hR24-B3W (space group R-3m), dilute limit of Ba doping by r²SCAN -> heat of solution of Ba 9.59 eV, heat of solution of Ba at saturation 12.22 eV, change of volume by one atom of Ba 18.4 Å³, binding energy of Ba with a vacancy 2.25 eV